Compound, Space group, System, Functional, Remark, Result
Rb2KHg2Cl7 (rubidium potassium mercury chloride), "I4/mmm, tetragonal", -, r²SCAN+rVV10, -, electric field gradient (EFG) Vzz at mercury nuclei -7.11 ×10²¹ V/m²; ηQ(Hg) 0.00; absolute value of eQV_zz/h at the mercury nucleus 66.6 MHz; highest Hg NQR frequency 33.3 MHz
Sr6TiO8, Fm-3m, "Ti on Sr's site, in the growth that favours it most", r²SCAN with HSE06 band edges, further charges may be stable, midgap formation energy -1.43 eV
Ac3ZnFe2O9, P-3m1, -, r2SCAN, -, paramagnetic Curie temperature θp 226 K
ZnRuTaO6, P42nm, -, r²SCAN+SOC, -, orbital moment of Ru for c-axis magnetisation -0.014 μB; orbital contribution to the Ru magnetic moment with spins oriented along the a axis -0.021 μB
aragonite-type NdBO3(101)/cubic PbSe(100) junction, -, -, r²SCAN+rVV10 with HSE06 band edges, 4f levels left out; this method missed its lab check, electron barrier from the substrate into the film 3.19 eV
Ba6SnO2 (barium tin oxide), "C2/m, monoclinic", 119Sn Mössbauer effect, r²SCAN+rVV10, -, Sn isomer shift δ (vs. CaSnO3 or SnO2) 1.98 mm/s; nuclear quadrupole splitting of Sn 0.49 mm/s; electric field gradient (EFG) Vzz at tin nuclei -5.56 ×10²¹ V/m²; ηQ(Sn) 0.59
fergusonite lutetium tantalate, "C2/c, monoclinic", Ta-on-Lu antisite defect, r²SCAN with HSE06 band edges, -, (0/-1) level's depth below the conduction band minimum 0.53 eV
Ti-Mn-Pt compound TiMnPt2, "P4/mmm, tetragonal", -, r²SCAN+SOC, -, orbital moment of Ti for c-axis magnetisation -0.012 μB; orbital moment of Mn for c-axis magnetisation 0.028 μB; orbital moment of Pt for c-axis magnetisation 0.032 μB; orbital contribution to the Ti magnetic moment with spins oriented along the a axis -0.030 μB; orbital contribution to the Mn magnetic moment with spins oriented along the a axis 0.016 μB; orbital contribution to the Pt magnetic moment with spins oriented along the a axis 0.030 μB
Sr2Zn2O2TeS, P3m1, -, r2SCAN, -, m_pol (holes) 1.2 mₑ
Ba-Ir-Al compound BaIr2Al3, "Cmcm, orthorhombic", -, r2SCAN, -, electric field gradient (EFG) Vzz at iridium nuclei -32.3 ×10²¹ V/m²; ηQ(Ir) 0.02
barium trisulfide, "P21212, orthorhombic", -, r²SCAN+SOC, "The undoped crystal's own electrons and holes change the coefficient by 10 μV/K or more up to 10¹⁸ per cm³ at 900 K, and the second set's often at heavier doping and lower temperature too. Those values hang on the gap, and on giving electrons and holes the same relaxation time. r2SCAN usually makes a gap too narrow. HSE06 gives these bands a gap of 1.98 eV", intrinsic carrier concentration ni at T = 600 K 7.8e+14 cm^-3
SrGeO4H2, "I-42d, tetragonal", holes, HSE06+SOC, "The holes are so heavy that they may hop rather than move in bands, which the calculation assumes", largest ratio of power factor to scattering time at room temperature 14 ×10¹⁰ W/(m K² s); largest ratio of power factor to scattering time at 600 K 13 ×10¹⁰ W/(m K² s); largest ratio of power factor to scattering time at 900 K 11 ×10¹⁰ W/(m K² s)
KSn(SO4)F, "P-1, triclinic", -, r2SCAN, -, 1D u_rms(K) at 0 K 0.063 Å; 1D u_rms(Sn) at 0 K 0.045 Å; 1D u_rms(S) at 0 K 0.049 Å; 1D u_rms(O) at 0 K 0.072 Å; 1D u_rms(F) at 0 K 0.070 Å
Sc-Au-Al compound Sc2AuAl, "P4/mmm, tetragonal", -, r2SCAN, -, electric field gradient (EFG) Vzz at gold nuclei 4.61 ×10²¹ V/m²; ηQ(Au) 0.00
Pm-3m PbTiO3(100) on R3m MoS2(0001), -, -, r²SCAN+rVV10, -, work of separation 0.50 J/m^2; shortest interfacial contact distance 2.94 Å; interfacial dipole energy 0.19 eV
gallium arsenate, "C2221, orthorhombic", at 300 kelvin, r2SCAN, -, lattice thermal conductivity 6.6 W/(m·K); lattice thermal conductivity κ_pure of isotopically pure material 6.7 W/(m·K); lattice thermal conductivity of a polycrystal with 100 nm grains 4.5 W/(m·K); thermal diffusivity of the lattice 3.4 mm²/s; anharmonic phonon linewidth as a percentage of phonon frequency (weighted by heat capacity) 1.7
Rb2BiMg3F12 (rubidium bismuth magnesium fluoride), "R-3m, rhombohedral", -, r2SCAN, -, heat of formation -3.18 eV atom⁻¹
SrYCuSe2S, "Cmcm, orthorhombic", -, GW (G0W0 from r²SCAN), -, theoretical smallest valence-to-conduction band separation at the same k-point 2.65 eV; theoretical energy gap including spin-orbit interaction 2.33 eV; theoretical smallest direct gap including spin–orbit coupling (SOC) 2.64 eV
Ca11Al14O32, C2, "interstitial O, in the growth that favours it most", r²SCAN with HSE06 band edges, -, formation energy at the VBM for charge state +1 0.79 eV
CsAuC2, P4/mmm, 197Au Mössbauer spectrum, r2SCAN, -, nuclear quadrupole splitting of Au -10.86 mm/s; electric field gradient (EFG) Vzz at gold nuclei -102 ×10²¹ V/m²; ηQ(Au) 0.00
AgMg(110) on LiAlO2(100) (γ-LiAlO2 structure), -, -, r²SCAN+rVV10, -, metal–substrate distance 1.93 Å
K2EuSiSe5, "P21/c, monoclinic", -, r²SCAN+U, -, paramagnetic Curie temperature θp -0.31 K
MgUB2O7, "Pbcm, orthorhombic", at 300 kelvin, r2SCAN, -, κL along a in a single 100 nm grain 3.1 W/(m·K)
TlOs(SO4)2, C2/m, -, r2SCAN, -, ηQ(S) 0.19